[DFT-PBE] Na₂SeO [No. 157]: volume = 20.2 Å³ per atom